Computed values

[r²SCAN+rVV10] (10-10) surface of AlN with one OH group bound to each outermost aluminum atom and one hydrogen atom to each outermost nitrogen atom, surface O atom (bonded to Al, and to In of the adsorbate; accepting an H bond from N, accepting an H bond from O; level with the adsorbate-free surface's top heavy atom) beside the adsorbed product of the step O-H* + InMe3 → O-InMe2* + CH4, adsorption density 1.08 nm⁻² (remark: the surface is metastable, as it has a lower form; the product may have lower forms): bond length O-Al = 1.70 Å, bond length O-In (to the adsorbate) = 2.07 Å, hydrogen-bond length from H to its acceptor (accepted from N) = 2.14 Å, hydrogen-bond length from H to its acceptor (accepted from O) = 2.25 Å